DFT results

TmCuAl (P-62m, #189) by DFT-r2SCAN -> phonon energy at which the cumulative resistivity at 77 K reaches 50% of its total 11 meV